Simulation summary

Formula & Space group & System & Theory & Ionization energy [eV] \\
\hline
HfGeO$_{4}$ (hafnium germanate) & I4$_{1}$/amd & (110) face, 11.8 Å thick layer & DFT (PBEsol) & 7.82 \\